DFT results

Formula	Symmetry	Case	Theory	Remark	Result
SiH3SiH* → SiH3* + SiH* on Si/Ti-terminated Ti5Si3(0001)	-	-	RPBE//rev-vdW-DF2	not checked against measurements; the program warned about an electronic state	reaction energy with each species adsorbed separately -0.88 eV
the reaction MoO2Cl2* + SiCl3* → MoO2Cl* + SiCl4* on Si-terminated Mo5Si3(110)	-	-	rev-vdW-DF2	this method missed its lab check	activation energy relative to the separately adsorbed reactants 1.09 eV
4H-SiC	P63mc	Cl on C's site next to Ti on Si's site, 4H polytype, charge -1, spin 1, on the quasi-cubic site of C and the quasi-cubic site of Si, about Cs symmetry, nucleus: Ti with 4 C at 2.05 to 2.47 Å and 1 Cl at 2.37 Å, part of the defect and with the most spin	DD-PBE0 on HSE06 geometries	transition-metal guests' couplings missed their lab check; much of the isotropic part may be the PAW potential's error; the orbital term is left out, and may be large	⁴⁷Ti Fermi contact term a_iso 23.8 MHz
aqueous HF-assisted H2O2 oxidation of the Ge-H bond of Ge(SiH3)3-H, a cluster model for SiGe	-	extra explicit H2O: 3, etchant: 1 M and preassociated, oxidation: single-step	PBE0-D3(BJ)/SMD//B3LYP-D4	this method missed its lab check	G(reactant complex) − G(separated reactants) at 25 °C 26.5 kJ mol⁻¹; ΔG‡ relative to separated reactants for Ge-O bond formation, H-O bond formation, Ge-H bond breaking, O-O bond breaking and H transfer, 25 °C 114.5 kJ mol⁻¹; G_rel of the product complex (25 °C, reference: infinitely separated reactants) -334.0 kJ mol⁻¹
reaction MoO2(acac)2(g) + Al(CH3)3(g) → Mo(s) + Al(acac)(CH3)2(g) + 1/2 CH3C(O)CHCCH2(g) + 7/2 HCHO(g)	-	acac: acetylacetonate	RPBE//rev-vdW-DF2	this method missed its lab check, putting depositions too far uphill	ΔEel for the reaction 3.59 eV; Gibbs free energy change at 200 °C for gaseous reactants and products each at 1 bar 1.07 eV; Gibbs free energy change at 300 °C for gaseous reactants and products each at 1 bar 0.60 eV; Gibbs free energy change at 400 °C for gaseous reactants and products each at 1 bar 0.15 eV
interstitial In in amorphous ZrB2	-	seeded in the largest open-volume sites and relaxed, site-averaged	r2SCAN	not checked against measurements; a learned potential made the glass	dissolution energy relative to bulk In 1.91 eV
monoclinic ZrO2	P21/c	Al on Zr's site next to Hf on Zr's site, charge 0, spin 1/2, about C1 symmetry, nucleus: Zr with 7 O at 2.05 to 2.32 Å, 2.32 Å from the atom with the most spin	r²SCAN on HSE06 geometries	a lower, rearranged state exists; the isotropic part lacks core polarization; in a test radical the isotropic part was over 25% off the all-electron value	b(⁹¹Zr) (axial hf coupling, A∥ = a + 2b) 0.59 MHz
cubic BN (F-43m) with C on 6.25% of the N sites (5.3×10²¹ cm⁻³)	-	periodic array of neutral dopants, at the undoped r2SCAN lattice, no spin-orbit coupling	r2SCAN	not checked against measurements	doping-induced energy shift of the bottom level of the split CB edge manifold 0.150 eV; unfolding weight of the lowest-energy CBM sublevel 67 %; change in energy on doping of the second-lowest level arising from the conduction band edge splitting 0.376 eV; spectral weight of the first excited sublevel of the split conduction band minimum (CBM) 33 %
α-quartz SiO2(0001) with 9.7 geminal silanols per nm²	-	ordered monolayer of the aminosilane C15H36N2Si (O-H* + R-SiMe2(NMe2) → O-SiMe2R* + HNMe2, R = 11-aminoundecyl)	rev-vdW-DF2	this kind of calculation missed its lab check	surface density that minimises the energy per adsorbed molecule (1.95, 2.44 and 3.25 compared) 1.95 molecules/nm²
HfO2	Pca21	Zr on Hf's site, charge -1, spin 1/2, about C1 symmetry, nucleus: Hf with 7 O at 2.05 to 2.23 Å, 3.39 Å from the atom with the most spin	HSE06	hardly checked against measurements for such a metal; the electron may be partly the host's own; the isotropic part lacks core polarization	smallest-magnitude principal value of the ¹⁷⁷Hf hyperfine tensor -3.32 MHz; principal component of A(¹⁷⁷Hf) with the second-largest magnitude -5.43 MHz; ¹⁷⁷Hf A-tensor eigenvalue of largest magnitude -6.16 MHz
ordered Hf0.5Zr0.5O2	Pc	O self-interstitial, μ_tot(q = +2) = 0 μB, μ_tot(q = +1) = 1 μB, q = +2 in a metastable atomic configuration	HISS	one charge is never the lowest (negative U)	generalised configuration coordinate offset ΔQ between the +2 and +1 charge states 5.57 amu^½ Å; largest single-atom relaxation between charge states +2 and +1 0.69 Å
single Ir adatom at a B step (with a triangular microfacet) of fcc Co(111)	-	-	RPBE	the same calculation in r2SCAN+rVV10 missed its lab check on metal adatoms; the adatom is metastable, as it's lower once it enters or rearranges the surface	E_ads at the step foot (vs. free atom, negative = bound) -5.771 eV
amorphous In-Zn oxide (In:Zn = 1:3)	-	O atom (bonded to 3 In and 1 Zn; 2.50 Å from the defect) at an O vacancy holding two H (charge +2; as one H on metal and a hydroxyl; the missing O was bonded to 1 In and 3 Zn; nearest metals In at 1.9 Å, Zn at 2.2 Å, Zn at 2.2 Å, Zn at 2.3 Å and In at 3.3 Å)	r2SCAN	such values missed their lab check; a learned potential made the glass	nuclear quadrupole coupling constant C_Q of ¹⁷O 3.13 MHz; ηQ 0.56
corundum-type Ga2O3	-	Co replacing Ga, atoms exchanged with reservoirs of the pure elements	r²SCAN with HSE06 band edges	not checked against measurements	formation energy (EF = Eg/2) 2.18 eV; lowest-formation-energy charge state at midgap 0.00 e
amorphous In-Zn oxide (In:Zn = 2:1)	-	O atom (neighbours Zn at 1.88 Å (which has 4 O), Zn at 2.01 Å (5 O), In at 2.12 Å (6 O); 2.95 Å from the defect) at an O vacancy (charge +2; the missing O was bonded to 2 In and 1 Zn; nearest metals In at 2.1 Å, Zn at 2.4 Å, In at 3.0 Å, Zn at 3.0 Å and In at 3.2 Å)	r²SCAN with a full core hole	such values missed their lab check; a learned potential made the glass; includes a lasting rearrangement of the glass	shift in the O K-edge absorption threshold with respect to the same atom without the defect -0.49 eV; O K-edge NEXAFS centroid shift referenced to the same atom without the defect 0.09 eV
C2H4 adsorbed on fluorinated rutile SnO2(110), with 4.7 terminal F and 4.7 bridging F per nm²	-	coverage 0.78 per nm², intact	RPBE-D3//r²SCAN+rVV10	not checked against measurements; depends on the slab's thickness	Ead (negative values indicate attraction to the surface) -0.40 eV